optB88-vdW run on rock-salt TaC, (110) slab, thickness t = 9.5 Å finished: surface energy = 3.58 J/m2 [expt.: TaC (phase not stated): mean surface energy = 1.29 J/m² (1373 K)]
PET-MAD-S 1.6 (machine-learned potential) run on N3 Nb1 Ta2 (space group P-62m, no. 189), (10-10) slab, thickness t = 4.5 Å finished: surface energy = 3.28 J/m2
DFT (PBEsol) run on Al2 C1 S1 (space group R3m, no. 160), (11-20) slab, thickness t = 10.2 Å finished: surface energy = 1.16 J/m2
PW91 run on orthorhombic MgSiN2, (010) slab, thickness t = 16.2 Å (remark: doubtful: it includes the strain energy of another functional's geometry) finished: surface energy = 1.93 J/m2
r2SCAN meta-GGA run on F1 Li1 (space group Fm-3m, no. 225), (110) slab, thickness t = 10.1 Å finished: surface energy = 0.94 J/m2 [expt.: F1 Li1 (Fm-3m): surface energy = 0.34 J/m² (experimental)]
WC run on Ag1 Al2 Ti1 (space group P4/mmm, no. 123), (110) slab, thickness t = 10.2 Å (remark: doubtful: it includes the strain energy of another functional's geometry) finished: surface energy = 1.49 J/m2
MACE-MPA-0 (machine-learned potential) run on Co1 Ni1 Si4 (space group I4_1/amd, no. 141), (110) slab, thickness t = 7.5 Å finished: surface energy = 1.40 J/m2
r²SCAN+D3(BJ) run on AlN (space group F-43m), (110) surface, 15.5 Å film (remark: doubtful: it includes the strain energy of another functional's geometry) finished: surface energy = 2.81 J/m2
DFT (PBE) run on Cu1 Ni2 Sn1 (space group Cmcm, no. 63), (001) slab, thickness t = 6.5 Å finished: surface energy = 1.15 J/m2
PET-OMat-S (machine-learned potential) run on ilmenite CdTiO3 (space group R-3), (10-11) surface, 13.0 Å film finished: surface energy = 0.90 J/m2
r2SCAN meta-GGA run on ordered W0.5Mo0.5Si2 (space group Cmmm, no. 65), (010) slab, thickness t = 11.7 Å finished: surface energy = 2.56 J/m2
DFT (PBEsol) run on ordered Hf0.5Zr0.5C (space group P-6m2, no. 187), (11-20) slab, thickness t = 6.7 Å finished: surface energy = 3.39 J/m2
DFT (PBE) run on CuPt-ordered InGaAs2 (space group R3m), (11-20) surface, 4.2 Å film (remark: doubtful: it includes the strain energy of another functional's geometry) finished: surface energy = 0.38 J/m2
r2SCAN meta-GGA run on W2GeSi (space group P-6m2), (11-20) surface, 7.8 Å film finished: surface energy = 2.42 J/m2
DFT-LDA run on Ca1 Ga2 Pb2 Zr1 (space group Amm2, no. 38), (010) slab, thickness t = 6.5 Å (remark: doubtful: it includes the strain energy of another functional's geometry) finished: surface energy = 1.04 J/m2
EAM (force field) run on Ag1 Au4 (space group Immm, no. 71), (001) slab, thickness t = 7.4 Å finished: surface energy = 1.23 J/m2